First-principles data

Cr3Ga4 (C2/m, monoclinic), vanadium incorporated on the chromium sublattice (next to 5 Cr and 7 Ga), 1 of 18 replaced | DFT (PBEsol) | density of states within about 0.4 eV of the Fermi energy: 0.689 states/eV per atom
FeCoSi (Pnma, orthorhombic), iridium incorporated on the cobalt sublattice (Ir(Co)), dopant: Ir, 12.5% | rev-vdW-DF2 | density of states within about 0.4 eV of the Fermi energy: 1.140 states/eV per atom | spin polarization near EF: -16.76 % | total spin magnetic moment of the cell: 5.434 Bohr magnetons | maximum site-projected spin moment: 1.246 Bohr magnetons
HfMn4Al (F-43m, cubic), neutral vacancy on the hafnium sublattice (V(Hf)), 24-atom host supercell | DFT (PBEsol) | density of states within about 0.4 eV of the Fermi energy: 1.299 states/eV per atom | spin polarization near EF: 11.64 % | maximum site-projected spin moment: 0.618 Bohr magnetons
La3Cu (P4/mmm), Sr substituting for La (12-fold site), 1 in 24 | r2SCAN meta-GGA | density of states within about 0.4 eV of the Fermi energy: 1.284 states/eV per atom
TaNbW6 (P4/mmm, tetragonal), neutral vacancy on the tantalum sublattice (V(Ta)), 32-atom host supercell | r2SCAN meta-GGA | density of states within about 0.4 eV of the Fermi energy: 0.517 states/eV per atom
BaMn2Sn2 (I4/mmm) | DFT-LDA | density of states within about 0.4 eV of the Fermi energy: 0.611 states/eV per atom | maximum site-projected spin moment: 3.272 Bohr magnetons
ScPtPdIn (F-43m, cubic) | DFT (PBEsol) | density of states within about 0.4 eV of the Fermi energy: 0.485 states/eV per atom
ScPt2Zn3 (P6/mmm, hexagonal), hafnium incorporated on the scandium sublattice (Hf(Sc)), 1 of 6 replaced | DFT (PBEsol) | density of states within about 0.4 eV of the Fermi energy: 0.478 states/eV per atom
PtNi3Ge2 (P4mm, tetragonal), gallium incorporated on the germanium sublattice (Ga(Ge)) (next to 5 Ni and 4 Pt), dopant: Ga, 25% | DFT-LDA | density of states within about 0.4 eV of the Fermi energy: 0.355 states/eV per atom
SrCa2Pt8Pd (C2/m, monoclinic), neutral platinum antisite on the calcium site (Pt(Ca)), 36-atom host supercell | r2SCAN meta-GGA | density of states within about 0.4 eV of the Fermi energy: 0.612 states/eV per atom
HfTi3Al2C2 (P3m1, trigonal), neutral vacancy on the titanium sublattice (V(Ti)) (site 1 of 3), 32-atom host supercell | r²SCAN-L | density of states within about 0.4 eV of the Fermi energy: 0.542 states/eV per atom
Ag2TcBr6, zinc incorporated on the silver sublattice (Zn(Ag)) in a sheet, 1 of 8 replaced | r2SCAN meta-GGA | density of states within about 0.4 eV of the Fermi energy: 0.812 states/eV per atom